* Ca2NF (space group R-3m, no. 166): r2SCAN field gradient Vzz (Ca) 2.69 ×10²¹ V/m², field gradient's asymmetry (Ca) 0.00, quadrupole coupling size (Ca) 2.65 MHz, highest NQR line (Ca) 0.568 MHz, field gradient Vzz (N) 1.50 ×10²¹ V/m², field gradient's asymmetry (N) 0.00
* Zr5Sb3As (space group P63/mcm, no. 193): r2SCAN quadrupole coupling size (As) 76.5 MHz, highest NQR line (As) 38.2 MHz
* Cu3ZnV4O14 (space group P1, no. 1): r2SCAN effective density of valence states at 300 K 3.1e+20 per cm³, distance to the next valence band of its spin 0.01 eV, distance to the valence top of the other spin 0.04 eV
* NaYbS2 (space group R-3m, no. 166): HSE06 sizes of the largest moments within atomic spheres (Yb) 0.97 μB
* Am2(CO3)2(C2O4)·2H2O (space group Amm2): r2SCAN sizes of spin moments (with spin-orbit coupling, Am) 5.40 μB, net spin moment (with spin-orbit coupling) 5.84 μB per formula unit
* Li4Pt3O8 (space group R-3m, no. 166): r2SCAN shifted to the HSE06 gap refractive index at 589 nm (across c) 2.36, refractive index at 589 nm (along c) 2.13
* NbW6Mo (space group P4/mmm, no. 123): r2SCAN unscreened plasma energy of free electrons 6.48 eV, least unscreened plasma energy over polarisations 6.40 eV, lowest plasmon 15.47 eV, sunlight absorbed by an opaque piece 37 %, daylight through a 10 nm film 18 %, width of hyperbolic range 0.00 eV
* LuTiO3Br (space group C2/m, no. 12): r2SCAN electrons per atom (filled shells, Lu 5d) 1.2, band centre from the valence band top (filled shells, Lu 5d) -2.64 eV, electrons per atom (filled shells, Lu 4f) 14, band centre from the valence band top (filled shells, Lu 4f) -2.33 eV, electrons per atom (filled shells, Ti 3d) 1.9, band centre from the valence band top (filled shells, Ti 3d) -3.37 eV
* Ba3Y2MoO9 (space group P-3m1, no. 164): r2SCAN shear modulus 71.4 GPa, Young's modulus 181 GPa, Poisson ratio 0.27, density 5.93 g/cm³, hydrostatic bulk modulus 130 GPa, universal anisotropy index 0.40
* CaIrAuGa2 (space group P4/nmm, no. 129): r2SCAN unscreened plasma energy of free electrons 4.98 eV, least unscreened plasma energy over polarisations 3.92 eV, lowest plasmon 12.67 eV, plasmonic quality −ε1/ε2 at 633 nm 0.55, sunlight absorbed by an opaque piece 31 %, daylight through a 10 nm film 27 %
* BaSr (space group Cmmm): r2SCAN absorption of a small sphere in water (400 to 700 nm) 60 μm²/μm³, absorption of a small sphere in water (700 to 1350 nm) 10 μm²/μm³
* Y4Rh2Cu (space group R-3m, no. 166): r2SCAN reflectance (450 nm) 39 %, reflectance (550 nm) 44 %, reflectance (633 nm) 55 %, reflectance (650 nm) 57 %
* Rb3Bi2PuS6 (space group C2/m, no. 12): r2SCAN+rVV10 electron density of states mass 8.7 m_e, effective density of conduction states at 300 K 6.5e+20 per cm³, distance to the next conduction band of its spin 0.00 eV, hole density of states mass 19 m_e, effective density of valence states at 300 K 2.1e+21 per cm³, distance to the next valence band of its spin 0.19 eV
* Pd4Zn3In (space group R-3m): r2SCAN plasma frequency 7.09 eV, rms Fermi velocity 8.82 ×10⁵ m/s, resistivity times mean free path 8.94 ×10⁻¹⁶ Ω m², lowest plasma frequency 6.99 eV, highest plasma frequency 7.14 eV, resistivity times mean free path along best axis 8.85 ×10⁻¹⁶ Ω m²
* Sr2CaNi9 (space group R-3m, no. 166): r2SCAN nearest neighbours (Ni–Ni) 2.38 Å, nearest neighbours (Ca–Ni) 2.90 Å, nearest neighbours (Sr–Ni) 2.94 Å
* ScTa3Mn8 (space group Cm): r2SCAN electrons per atom (filled shells, Sc 3d) 2.0, band centre from the Fermi level (filled shells, Sc 3d) -1.85 eV, electrons per atom (filled shells, Ta 5d) 4.2, band centre from the Fermi level (filled shells, Ta 5d) -2.07 eV, electrons per atom (filled shells, Mn 3d) 5.7, band centre from the Fermi level (filled shells, Mn 3d) -2.75 eV
* Pd3(AsO4)2 (space group P-1): r2SCAN bulk modulus 48 GPa
* Ca2IrZn7 (space group P-4m2, no. 115): r2SCAN mean Bader charge (Ca) 1.40 e, mean Bader charge (Ir) -1.15 e, mean Bader charge (Zn) -0.24 e
* Sr2Ir2ZnGa (space group Ibam, no. 72): r2SCAN states at the Fermi level per eV per atom of its element (Sr 4d) 0.19, states at the Fermi level per eV per atom of its element (Ir 5d) 0.17, states at the Fermi level per eV per atom of its element (Zn 3d) 0.008, states at the Fermi level per eV per atom of its element (Ga 4s) 0.063, states at the Fermi level per eV per atom of its element (Ga 4p) 0.080
* Pd5GaSe (space group P4/mmm, no. 123): r2SCAN mean Bader charge (Pd) -0.10 e, mean Bader charge (Ga) 0.72 e, mean Bader charge (Se) -0.23 e
* SrPd4As2 (space group Cmmm, no. 65): r2SCAN electrons per atom (filled shells, Pd 4d) 9.3, band centre from the Fermi level (filled shells, Pd 4d) -2.90 eV, electrons per atom (filled shells, As 4s) 1.6, band centre from the Fermi level (filled shells, As 4s) -11.76 eV, electrons per atom (filled shells, As 4p) 3.7, band centre from the Fermi level (filled shells, As 4p) -4.06 eV
* NaCaVCl6 (space group P-31c): HSE06 sizes of the largest moments within atomic spheres (V) 1.76 μB
* C10H13ClO2 (space group P21, no. 4): r2SCAN+rVV10 bulk modulus 12 GPa
* MgAu2Ga2 (space group P63/mmc, no. 194): r2SCAN width of hyperbolic range 0.00 eV, mean interband ε2 from 800 to 2500 nm 28
* RuIr (space group P-6m2): r2SCAN shear modulus 176 GPa, Young's modulus 455 GPa, Poisson ratio 0.29, density 17.6 g/cm³, hydrostatic bulk modulus 361 GPa, universal anisotropy index 0.44
* AgBiSnS3 (space group P21/m): r2SCAN+rVV10 volume 24.3 Å³ per atom
* La6Cu6O17 (space group P312, no. 149): r2SCAN (remark: metallic, and in good metals electrons carry most of the heat) bulk over shear modulus 2.55, longitudinal sound speed 5.68 km/s, transverse sound speed 2.88 km/s, mean sound speed 3.23 km/s, Debye temperature 400 K, minimum lattice thermal conductivity 1.1 W/(m K)
* Y5Mo2O12 (space group Pmn21): r2SCAN+U bulk modulus 161 GPa
* Ca2TaN3 (space group Cmc21, no. 36): r2SCAN shear modulus 40.7 GPa, Young's modulus 107 GPa, Poisson ratio 0.31, density 5.18 g/cm³, hydrostatic bulk modulus 86.2 GPa, universal anisotropy index 2.1
* YRh6In5 (space group Cmmm, no. 65): r2SCAN permittivity at 633 nm (ε1) 3.5, permittivity at 633 nm (ε2) 18
* Ca2GdTaO6 (space group Pc, no. 7): r2SCAN mean Bader basin volume (Ca) 11.6 Å³, mean Bader basin volume (Gd) 14.7 Å³, mean Bader basin volume (Ta) 8.9 Å³, mean Bader basin volume (O) 14.1 Å³
* Hf3Fe2 (space group P4/mmm, no. 123): r2SCAN bulk modulus 135 GPa